Simulation summary

Calculations on AuZn2AlTe4 (I-42m) with DFT-PBEsol yield a calculated direct gap Eg,dir of 0.740 eV. With evGW0@r2SCAN, we obtain for Bi3AsTe6 (R3m) a calculated direct gap Eg,dir of 0.590 eV. Calculations on In2AlGaB2N6 (P1, #1) with hybrid DFT (HSE06) yield a calculated direct gap Eg,dir of 3.148 eV. Calculations on LiPF6 (Fm-3m, #225) with hybrid DFT (HSE06) yield a calculated direct gap Eg,dir of 10.10 eV. Calculations on Al2BAs3 (Imm2, #44) (+1% biaxial strain in the (100) plane, other dimensions held) with DFT (r2SCAN) yield a calculated direct gap Eg,dir of 1.423 eV. With hybrid DFT (HSE06), we obtain for half-Heusler ZrIrAs a calculated direct gap Eg,dir of 1.214 eV. Calculations on RbScO2 (P63/mmc, #194) (at 4.5 GPa) with evGW0@PBEsol yield a calculated direct gap Eg,dir of 6.374 eV. With hybrid DFT (HSE06), we obtain for GeSi3 (I-42d, #122) (+3% uniaxial strain along [100], other dimensions held) a calculated direct gap Eg,dir of 1.088 eV, an E(ε) − E(0) of 9.090 meV atom⁻¹ and an axial stress under uniaxial loading (tensile positive) of 4.634 GPa. Calculations on Ba2LaTaO6 (R-3, #148) (+2.4% biaxial strain in the (10-10) plane, other dimensions held) with hybrid DFT (HSE06) yield a calculated direct gap Eg,dir of 5.052 eV, an E(ε) − E(0) of 15.28 meV atom⁻¹ and an average in-plane normal stress (+ tensile, − compressive) of 6.156 GPa. In experiments on SiC (cubic, F-43m) at ambient pressure, the smallest direct gap is 6.0 eV (300 K). With TASK, we obtain for 4H-SiC (P63mc, #186) (at 7.5 GPa) a calculated direct gap Eg,dir of 4.212 eV. Calculations on CdScAsSe (R3m, #160) (on the lattice of CdYAsSe) with PBEsol0 yield a calculated direct gap Eg,dir of 3.039 eV. Calculations on K2TeO4 (I4/mmm, #139) with MS2 yield a calculated direct gap Eg,dir of 2.663 eV. Calculations on BeZnSnSiAs4 (I-4) with DFT-PBEsol yield a calculated direct gap Eg,dir of 0.934 eV. Calculations on HfSiO4 (I41/amd) (at 5 GPa) with PBE0 yield a calculated direct gap Eg,dir of 8.687 eV. Calculations on AlBN2 (R3m, #160) (at 3 GPa) with M06-SX yield a calculated direct gap Eg,dir of 5.537 eV. Calculations on In3GaAl2N6 (P3m1, #156) with hybrid DFT (HSE06) yield a calculated direct gap Eg,dir of 1.618 eV.